{"compound": "β-silver tetraiodocadmate (101)", "space_group": "I-42m", "system": "22.7 Å slab", "method": "r2SCAN+SOC", "remark": "doubtful: it includes the strain energy of another functional's geometry", "surface energy [J/m²]": 0.1}